Simulation summary

| crystal | system | method | remark | Zr 3d5/2 BE (vs. E_vac of the adsorbate-free surface, one-point calibration to experiment) [eV] |
|---|---|---|---|---|
| hydroxylated m-ZrO2(-111) slab with 4.5 bridge-bonded OH per nm² of surface | surface Zr atom (bonded to 6 O, and to Cl of the adsorbate; 1.6 Å below the adsorbate-free surface's top heavy atom) beside reacted SOCl2 (split into OS (on O and Zr), HCl (with H from the slab, on Zr) and Cl (on Zr)), adsorbate coverage of 0.75 per nm² | r2SCAN ΔSCF on r2SCAN+rVV10 geometries | its lab check passed, but had no case like this; its calibration, in a metal, may not carry over; other products may be lower; less sure for a transition metal in a compound | 185.87 |